compound, system, functional, remark, "minimum segregation energy over all sites, relative to the most stable bulk Ir site (negative if bound) [eV]"
Mg at the Σ11 (113)[1-10] symmetric tilt grain boundary in fcc Ir, 1.17 solute atoms per nm², RPBE, the same calculation in r2SCAN missed its lab check, -0.24